When Al1 O3 Sb1 (R-3) is calculated with r²SCAN+rVV10, the net moment is 0.0 μB/atom.